DFT results

crystal; system; theory; remark; soft-mode frequency along a [cm-1]; soft-mode frequency along b [cm-1]; soft-mode frequency along c [cm-1]; soft-mode share of the ionic permittivity along a; soft-mode share of the ionic permittivity along b; soft-mode share of the ionic permittivity along c
N-doped anatase TiO₂ (2 N on O sites and 1 O vacancy per 16 formula units); lowest arrangement found, stress-free, space group Pm, the ideal anatase cell's axes a ≤ b; LDA; the same calculation in r2SCAN+rVV10 missed its lab check; 257; 255; 337; 0.36; 0.40; 0.43
rock-salt MgO; stress-free, space group Fm-3m, pseudocubic axes a ≤ b ≤ c; LDA; the same calculation in r2SCAN+rVV10 missed its lab check; 414; 414; 414; 1; 1; 1
anatase TiO₂:Ga,H (1 Ga replacing Ti, 1 interstitial H, 16-formula-unit cell); lowest arrangement found, stress-free, space group P1, the ideal anatase cell's axes a ≤ b; LDA; the same calculation in r2SCAN+rVV10 missed its lab check; 251; 245; 341; 0.52; 0.49; 0.43
rutile-structured TiO₂; (101) film at +2% biaxial strain, space group P1, the ideal rutile cell's axes; PBEsol; "the same calculation in r2SCAN+rVV10 missed its lab check; r2SCAN+rVV10 missed a lab check of how strain shifts anatase's soft mode; undoped rutile TiO2 comes out much too soft"; 86; 81; 86; 0.45; 0.11; 0.77
rutile TiO₂ codoped with 2 In_Ti and 2 Ta_Ti per 8 f.u.; lowest arrangement found, stress-free, space group Ima2, the ideal rutile cell's axes a ≤ b; PBEsol; "the same calculation in r2SCAN+rVV10 missed its lab check; undoped rutile TiO2 comes out much too soft"; 97; 97; 61; 0.51; 0.51; 0.11
rutile-structured TiO₂; (100) film strained 25% of the way to the lattice of RuO2, space group Pnnm, the ideal rutile cell's axes; LDA; "the same calculation in r2SCAN+rVV10 missed its lab check; functionals disagree on whether it's polar; r2SCAN+rVV10 missed a lab check of how strain shifts anatase's soft mode; undoped rutile TiO2 comes out much too soft"; 115; 119; 86; 0.98; 0.98; 1
perovskite polymorph of BaZrO₃; (001) film at +3% biaxial strain, space group Ima2, pseudocubic axes a ≤ b; LDA; "the same calculation in r2SCAN+rVV10 missed its lab check; functionals disagree on how polar it is; the cell is polar, so this may be a frozen ferroelectric's response; its symmetry isn't settled; r2SCAN+rVV10 missed a lab check of how strain shifts anatase's soft mode"; 46; 46; 104; 0.66; 0.66; 0.43
perovskite polymorph of CaHfO₃; (001) film at -2% biaxial strain, space group P21/m, pseudocubic axes a ≤ b; LDA; "the same calculation in r2SCAN+rVV10 missed its lab check; r2SCAN+rVV10 missed a lab check of how strain shifts anatase's soft mode"; 200; 79; 111; 0.17; 0.13; 0.17
perovskite SrTiO3 with 5 Zr for Ti in 8 formula units; one quasi-random cell, stress-free, space group P1, pseudocubic axes a ≤ b ≤ c; r2SCAN+rVV10; "this method missed its lab check; the cell is polar, so this may be a frozen ferroelectric's response; omits the quantum motion that keeps real SrTiO3 non-polar"; 84; 74; 76; 0.08; 0.12; 0.16
Ruddlesden-Popper phase Sr₂HfO₄; stress-free, space group P42/ncm, the ideal Ruddlesden-Popper cell's axes a ≤ b; r2SCAN+rVV10; this method missed its lab check; 135; 135; 164; 0.17; 0.17; 0.20
rutile TiO2; (100) film strained 25% of the way to the lattice of RhO2, space group Pnnm, the ideal rutile cell's axes; LDA; "the same calculation in r2SCAN+rVV10 missed its lab check; functionals disagree on whether it's polar; r2SCAN+rVV10 missed a lab check of how strain shifts anatase's soft mode; undoped rutile TiO2 comes out much too soft"; 117; 121; 91; 0.98; 0.98; 1
Ruddlesden-Popper phase Ba₃Zr₂O₇; (001) film at -2% biaxial strain, space group Ccce, the ideal Ruddlesden-Popper cell's axes a ≤ b; PBEsol; "the same calculation in r2SCAN+rVV10 missed its lab check; r2SCAN+rVV10 missed a lab check of how strain shifts anatase's soft mode"; 115; 115; 146; 0.20; 0.20; 0.24